Simulation summary

Within evGW0@r2SCAN, Au2ZnSiTe4 (I-4) is found to have a calculated minimum direct band gap of 0.496 eV.